Simulation summary

When Hf3Fe2Pd in P4/mmm is calculated with r²SCAN, the intraband plasma frequency is 4.58 eV, the RMS Fermi velocity is 5.21 ×10⁵ m/s, the ρλ is 12.6 ×10⁻¹⁶ Ω m², the plasma frequency along the direction where it is lowest is 4.37 eV, the maximum plasma frequency is 4.68 eV and the best-axis ρλ is 11.8 ×10⁻¹⁶ Ω m².